{"formula": "Cs4IrRhBr10", "sg": "I4/mmm", "xc": "optB88-vdW", "remark": "doubtful: it includes the strain energy of another functional's geometry", "ΔE_mix vs. P4/mmm Cs₂RhBr₅ and P4/mmm Cs₂IrBr₅ [meV atom⁻¹]": -2.347}